- SrRuOsO6 (space group P312): WC (remark: doubtful) highest spin moment of any atom 1.083 μB
- TlMnSbI6 (space group P312): hybrid DFT (HSE06) highest spin moment of any atom 4.704 μB
- ordered V2Hf0.5Ti0.5O5 (space group Amm2, No. 38): DFT (r2SCAN) highest spin moment of any atom 1.608 μB
- L12 MnPt3 (space group Pm-3m), (311) surface, 4.7 Å film: DFT-PBEsol (remark: doubtful: the result may have an error that comes from the set-up or the analysis) highest spin moment of any atom 3.826 μB
- SmSF (space group P4/nmm, No. 129): HISS highest spin moment of any atom 4.939 μB
- MnAu8Cu2 (space group C2/m, No. 12), (110) surface plane, 7.7 Å film: DFT-PBEsol (remark: doubtful: the result may have an error that comes from the set-up or the analysis) highest spin moment of any atom 4.101 μB
- In5Ga2AsSb6 (space group Cm), neutral Ga vacancy (next to 1 As and 3 Sb), 42-atom cell: GAM highest spin moment of any atom 0.116 μB
- Mg3NiO4 (space group Pm-3m): DFT (r2SCAN) highest spin moment of any atom 1.572 μB
- NbVAu10 (space group C2/m, No. 12): AM05 (remark: not the ground state) highest spin moment of any atom 2.248 μB
- Tl2MnSnTe4 (space group I-42m, No. 121): DFT-PBEsol (remark: not the ground state) highest spin moment of any atom 4.260 μB
- Fe2Pt, (001) film, about 11 Å thick, with Cu for the outermost Fe: hybrid DFT (HSE06) highest spin moment of any atom 3.398 μB
- Cs2AuMnBr6 (space group I4/mmm, No. 139), (100) surface plane, 3.9 Å film: HISS highest spin moment of any atom 4.131 μB
- MnPt2Se6, sheet: sX-LDA highest spin moment of any atom 4.391 μB
- RbCrSnSe4 (space group Pm, No. 6): r2SCAN+rVV10 highest spin moment of any atom 3.031 μB
- MgMn2Cl6 (space group C2/m): optB88-vdW (remark: not the ground state) highest spin moment of any atom 4.603 μB
- KMnVF6 (space group P312, No. 149), (11-20) surface plane, 5.5 Å film: WC highest spin moment of any atom 4.609 μB